Simulation summary

crystal, symmetry, experiment, method, bulk modulus [GPa]
strontium metaborate, Pbca, -, r2SCAN, 76
RbSrBi, Pnma, -, r2SCAN, 19
Ni4SiB, Pm, -, r2SCAN, 238
ScMgB4, P6/mmm, -, r2SCAN, 170
KCoO2, P21/c, -, r²SCAN+U+rVV10, 43
Ba4Mo6O19, I23, -, r2SCAN, 115
Ti5ZnB3N2, Cmcm, -, PBEsol, 216
Si17C18, Cm, -, r2SCAN, 230
RbAlO2, Pbca, -, r2SCAN, 74
MgAl2TiN4, Pmn21, -, r2SCAN, 177
K5Li2Sr2Te3, P-3m1, -, r²SCAN+rVV10, 9
cubic tungsten trioxide, -, WO3 (P21/c): bulk modulus = 27 GPa, r²SCAN+U, 257
Y2NBr2, P-3m1, -, r2SCAN, 32
Cu2MnTi2O8, Pmn21, -, r²SCAN+U, 149
Ta5W2Mo2B2, Cmmm, -, r2SCAN, 267
MgAuSb, F-43m, -, r²SCAN+rVV10, 83